With r²SCAN, we obtain for an O dangling bond (backed by one Si) with F in place of the O near the interface of SiO2 on Si(110) (5.8 Å into the amorphous SiO2 from interface 1) (remark: one site in one model; shallow levels aren't counted) a charge state stable for all Fermi levels in the Si band gap of 0.00 e.

Calculations on a Si dangling bond (backed by two Si and one O) with Sb in place of the Si near the interface of HfO2/SiO2 on Si(001) (0.5 Å deep in Si, interface 4, bottom Si(001)/SiO2 interface) with HISS (remark: one site in one model; shallow levels aren't counted) yield a charge state stable for all Fermi levels in the Si band gap of 0.00 e.

With r²SCAN, we obtain for interstitial O near the interface of Hf0.5Zr0.5O2/SiO2 on Si(001) (defect 0.9 Å deep in amorphous SiO2 from its interface (no. 1) with the top surface of (001)-oriented Si, bonding to 2 Si at net charge +1 and 2 Si at -2) (remark: one site in one model; shallow levels aren't counted; the defect moves or rebonds away from this site; its depth differs with its charge) a charge state stable for all Fermi levels in the Si band gap of -2 e.